Computed values

## CdZnSnSe4 [I-4, no. 82], -1% biaxial strain in the (001) plane
PBEsol results
remark: without LO-TO splitting
highest optical phonon frequency at Γ: 241 cm^-1

## In3Ga2As5 [R3m], +3% biaxial strain in the (0001) plane, other dimensions held
PBEsol results
energy relative to the unstrained structure: 19.20 meV per atom
mean in-plane stress σ∥ (positive = tensile): 3.685 GPa

## GaAl2P3 [I-4m2, no. 119], -1.2% uniaxial strain along [001]
PBEsol on HSE06 bands + SOC results
orientation-averaged electron mobility at room temperature: 519.5 cm²/(V s)
longitudinal electron mobility (parallel to stress, 300 K): 225.2 cm²/(V s)
μn (⊥ stress, avg., 300 K): 666.6 cm²/(V s)
p-type carrier mobility at room temperature (orientational average): 188.5 cm²/(V s)
hole mobility along the stress direction at room temperature: 206.8 cm²/(V s)
300 K mobility of holes averaged over directions perpendicular to the stress: 179.4 cm²/(V s)

## La3Y2Ta2O12 [Cm]
WC results
remark: doubtful: it includes the strain energy of another functional's geometry
mixing enthalpy with respect to C2/m La5Ta2O12 and C2/m Y5Ta2O12: 26.25 meV per atom

## BaPdGa [P-6m2, no. 187]
WC results
cell volume per atom: 26.3 Å³/atom

## YMn2Ga2C [P4/mmm], -3% uniaxial strain along [100]
r²SCAN results
net magnetization: 0.88 μB per atom

## La2W4SiGe3C2 [I4mm]
LAK results
remark: doubtful: it includes the strain energy of another functional's geometry
formation energy per atom: -0.28 eV/atom

## Al2STe2 [Imm2, no. 44]
r²SCAN results
S-wave velocity of the polycrystalline material: 2.152 km s⁻¹
Debye temperature derived from elastic moduli: 229.1 K